Simulation summary

HSE06 run on InSbF6 (C2/m), -3% uniaxial strain along [100] finished: cell parameter a = 10.00 angstrom, unit-cell edge length b = 6.077 angstrom, cell length c = 5.860 angstrom, density = 3.935 g cm⁻³, average nearest-neighbor distance = 2.099 angstrom, minimum first-shell coordination distance d_min of In = 2.085 angstrom
HSE06+D3 run on C14H18Au2Cl4N2 (No. 12), +0.75% (001) biaxial strain finished: calculated minimum direct energy gap = 2.776 eV, strain energy per atom = 0.015 meV/atom, average of the two in-plane principal stresses (tension taken as positive) = 0.181 GPa
AM05 run on NiPtHf2Si4 (No. 6), -0.75% (001) biaxial strain finished: electronic density of states near the Fermi level (within about 0.2 eV) = 0.273 states/eV per atom, strain energy per atom = 1.252 meV/atom, average of the two in-plane principal stresses (tension taken as positive) = -1.853 GPa
PET-MAD-S 1.6 (machine-learned potential) run on Nb7Ta (No. 71) finished: formation enthalpy = 0.0 eV atom⁻¹
HSE06 run on SnMn3 (No. 223) (remark: not the ground state) finished: magnetic moment per atom = 3.1 Bohr magnetons per atom
GW (G₀W₀@r²SCAN) run on CoHgC4N4Se4 (No. 82) finished: calculated band gap = 3.3 eV
MS2 run on Ge7C (No. 25) finished: electronic density of states near the Fermi level (within about 0.2 eV) = 0.052 states/eV per atom
rev-vdW-DF2 run on CrFCl2 (Immm), -1% biaxial strain in the (001) plane (remark: doubtful) finished: CBM effective mass = 1.15 m_0
MACE-MPA-0 (machine-learned potential) run on Cu2La2Se5 (No. 84) (remark: without LO-TO splitting) finished: top zone-centre optical mode = 204 cm⁻¹
PBEsol run on Pb3FeMn2 (No. 65) finished: magnetic moment per atom = 1.1 Bohr magnetons per atom
HSE06 run on CrB-type ScSi (Cmcm), +2% biaxial strain in the (100) plane finished: electronic density of states near the Fermi level (within about 0.2 eV) = 0.389 states/eV per atom, avg. Fermi velocity vF = 6.105 10⁵ m/s
PBEsol run on VCuIn2S4 (No. 38) finished: electronic density of states near the Fermi level (within about 0.2 eV) = 0.301 states/eV per atom, spin polarization ratio near the Fermi energy = 37.61 %, maximum site-projected spin moment = 1.659 μ_B
BEEF-vdW run on Mn2CrI6 (No. 12) finished: formation enthalpy = -0.7 eV atom⁻¹
PBEsol run on Hf4BO3 (No. 221) finished: ν (Hill average) = 0.311, speed of sound (longitudinal, polycrystalline) = 5.027 km/s, polycrystalline transverse sound velocity = 2.633 km/s, Debye temperature from elastic constants = 384.5 K
WC run on InZnAsSe (No. 160), +1.5% (0001) biaxial strain finished: strain energy per atom = 3.724 meV/atom, average of the two in-plane principal stresses (tension taken as positive) = 1.675 GPa
PBEsol run on NbTaO5 (No. 6) (remark: doubtful) finished: CBM effective mass = 0.54 m_0